* silanol-terminated SiO2 (α-cristobalite, (101) face) with 4.9 single ≡Si–OH sites per nm², C atom (in a molecule with no bond to the surface; bonded to 2 H, C and S; one of 2 alike) of intact adsorbed Et2S, coverage 0.61 × 10¹⁴ cm⁻²: HSE06 ΔSCF on r²SCAN+rVV10 geometries (remark: its lab check passed, but had no case like this) C 1s binding energy (referenced to the vacuum level of the adsorbate-free surface, calibrated to one measured line) 290.77 eV
* β-Si3N4(0001) surface with 6.0 NH2 and 6.0 NH groups per nm², C atom (in a molecule with no bond to the surface; bonded to 3 H and N; one of 6 alike) of intact adsorbed SiH(NMe2)3, coverage 0.67 × 10¹⁴ cm⁻²: r²SCAN ΔSCF on r²SCAN+rVV10 geometries (remark: its lab check passed, but had no case like this) C 1s binding energy (referenced to the vacuum level of the adsorbate-free surface, calibrated to one measured line) 290.12 eV
* F-terminated amorphous HfO2 (6.7 F nm⁻²), C atom (bonded to 3 C and Ru; one of 2 alike) of intact adsorbed Ru(EtCp)2, coverage 0.84 × 10¹⁴ cm⁻²: HSE06 ΔSCF on r²SCAN+rVV10 geometries (remark: its lab check passed, but had no case like this; one small patch, and a learned potential made the glass; the surface is metastable, as it has a lower form) C 1s binding energy (referenced to the vacuum level of the adsorbate-free surface, calibrated to one measured line) 290.32 eV
* hydroxylated monoclinic ZrO2(-111), with 4.5 bridging OH per nm², C atom (in CH3AlCl; bonded to 3 H and Al) of the adsorbed product of the step O-H* + AlMe2Cl → O-AlMeCl* + CH4, coverage 0.75 per nm²: HSE06 ΔSCF on r²SCAN+rVV10 geometries (remark: its lab check passed, but had no case like this; the product may have lower forms) C 1s binding energy (referenced to the vacuum level of the adsorbate-free surface, calibrated to one measured line) 288.24 eV